Calculated properties

ZnSe (F-43m) with Cl on 3.12% of the Se sites (6.9×10²⁰ cm⁻³), periodic array of neutral dopants, at the undoped r2SCAN lattice, no spin-orbit coupling
functional: r²SCAN
remark: the same calculation in HSE06 missed its lab check
calculated band gap change of the undoped host at the same electron concentration in a jellium background: -0.016 eV

Ge (Fd-3m) substitutionally doped with 1.4×10²¹ cm⁻³ Zn (3.12 at.%), periodic dopants in charge state q = 0, undoped lattice parameters from r2SCAN, w/o SOC, CB edge taken as Ec(L)
functional: TASK on r²SCAN geometries
remark: the same calculation in HSE06 missed its lab check; the band edge that is followed isn't the host's outermost in this method
calculated band gap change of the undoped host at the same hole concentration in a jellium background: 0.033 eV

bulk BAs (F-43m) in which 1.56% of the arsenic sites are occupied by carbon (impurity density 5.7×10²⁰ cm⁻³), neutral dopants in a periodic supercell, undoped r2SCAN lattice parameters, without SOC
functional: HSE06 on r²SCAN geometries
remark: this method missed its lab check
calculated band gap change of the undoped host at the same hole concentration in a jellium background: -0.012 eV
optical effective mass of the undoped host with the same number of holes in a jellium background: 0.331 mₑ
unscreened free-carrier plasma energy of the dopant-free host under p-type jellium doping to the same carrier concentration: 1.54 eV

bulk GaAs (F-43m) in which 3.12% of the gallium sites are occupied by calcium (impurity density 6.9×10²⁰ cm⁻³), neutral dopants in a periodic supercell, undoped r2SCAN lattice parameters, without SOC
functional: r²SCAN
remark: the same calculation in HSE06 missed its lab check
calculated band gap change of the undoped host at the same hole concentration in a jellium background: 0.006 eV
upward shift of the absorption onset energy (pristine host, same hole density, uniform neutralising background): 0.422 eV
optical effective mass of the undoped host with the same number of holes in a jellium background: 0.411 mₑ
unscreened free-carrier plasma energy of the dopant-free host under p-type jellium doping to the same carrier concentration: 1.52 eV